{"compound": "trigonal NaScW₂O₈", "space_group": "P-3m1", "method": "DFT (PBEsol)", "lowest Γ-point phonon frequency excluding acoustic modes (imaginary reported as negative) [cm-1]": 41.42, "one-third of the trace of the high-frequency dielectric tensor": 3.405, "optical absorption threshold at 10 per micron [eV]": 4.376, "reflectance R at λ = 589 nm [%]": 12.41, "refractive index at 589 nm": 2.088, "extinction coefficient k at 589 nm": 0.000}
{"compound": "CeCu2Sn2", "space_group": "I4/mmm", "method": "PET-OMat-S (machine-learned potential)", "lowest Γ-point phonon frequency excluding acoustic modes (imaginary reported as negative) [cm-1]": -62.08}
{"compound": "Cs4Au2PSb", "space_group": "Amm2", "method": "PET-OMat-S+D3(BJ) (machine-learned potential)", "lowest Γ-point phonon frequency excluding acoustic modes (imaginary reported as negative) [cm-1]": 30.50}
{"compound": "orthorhombic MnZn₃Te₂Se₂", "space_group": "Cmm2", "method": "r2SCAN meta-GGA", "remark": "not the ground state", "lowest Γ-point phonon frequency excluding acoustic modes (imaginary reported as negative) [cm-1]": 57.34}
{"compound": "monoclinic C₅H₁₃Cl₃N₂Mn", "space_group": "P2₁", "method": "SevenNet-0+D3(BJ) (machine-learned potential)", "lowest Γ-point phonon frequency excluding acoustic modes (imaginary reported as negative) [cm-1]": 27.45}
{"compound": "orthorhombic FeSn₂", "space_group": "Fddd", "method": "SevenNet-0 (machine-learned potential)", "lowest Γ-point phonon frequency excluding acoustic modes (imaginary reported as negative) [cm-1]": -92.68}
{"compound": "trigonal CdHgSSe", "space_group": "P3m1", "method": "DFT (PBEsol)", "lowest Γ-point phonon frequency excluding acoustic modes (imaginary reported as negative) [cm-1]": 28.65}
{"compound": "rhombohedral LaMgPO", "space_group": "R-3m", "method": "MACE-MPA-0 (machine-learned potential)", "lowest Γ-point phonon frequency excluding acoustic modes (imaginary reported as negative) [cm-1]": 79.19}